First-principles data

MACE-MPA-0 (machine-learned potential) predicts that Ta5Ti3C4 (space group Cm) has a highest zone-centre vibration of the computed cell of 628.1 cm⁻¹.
SevenNet-l3i5 (machine-learned potential) gives InFeF6 (space group P-1) (-1.5% [11-20] uniaxial strain) a highest zone-centre vibration of the computed cell of 606.3 cm⁻¹, an energy relative to the unstrained cell of 0.282 meV/atom and a uniaxial stress, positive in tension of -0.397 GPa.
r²SCAN+D3(BJ) predicts that OsHBr6 (space group C2/m) (at 8 GPa) has a highest zone-centre vibration of the computed cell of 1137 cm⁻¹ and a largest spin moment on one atom of 1.429 μB.
r2SCAN meta-GGA gives elpasolite-type NaK2GaF6 (space group Fm-3m) a highest zone-centre vibration of the computed cell of 559.2 cm⁻¹.
PET-OMat-S (machine-learned potential) predicts that ZnCd5O6 (space group R32) has a highest zone-centre vibration of the computed cell of 465.9 cm⁻¹.
PET-MAD-S 1.6 (machine-learned potential) predicts that cinnabar-type HgSe (space group P3121) has a highest zone-centre vibration of the computed cell of 227.2 cm⁻¹.
HSE06 hybrid DFT gives VInF3 (space group Pm-3m) ((111) plane strained biaxially by -2%) a highest zone-centre vibration of the computed cell of 498.0 cm⁻¹, a largest spin moment on one atom of 2.441 μB, an energy relative to the unstrained cell of 3.344 meV/atom and a mean in-plane stress, positive in tension of -1.809 GPa.
PET-OMat-S (machine-learned potential) gives NiAs-type PtBi (space group P63/mmc) a highest zone-centre vibration of the computed cell of 123.0 cm⁻¹.
r2SCAN meta-GGA predicts that La6N2O2Se3S (space group Cm) has a highest zone-centre vibration of the computed cell of 528.4 cm⁻¹ and an energy of mixing from La3NOS2 and La3NOSe2 in the C2/m structure of 8.083 meV/atom.
GGA-PBEsol predicts that AgMnInTe3 (space group P1) (+1.5% biaxial strain in the (100) plane) has a highest zone-centre vibration of the computed cell of 199.8 cm⁻¹, a largest spin moment on one atom of 4.152 μB, an energy relative to the unstrained cell of 2.141 meV/atom and a mean in-plane stress, positive in tension of 0.726 GPa.
HSE06 hybrid DFT gives Rb2K2BeAs2 (space group R-3m) a highest zone-centre vibration of the computed cell of 786.1 cm⁻¹.
DFT-LDA gives La2TeSeCl2 (space group Pmm2) a highest zone-centre vibration of the computed cell of 217.3 cm⁻¹.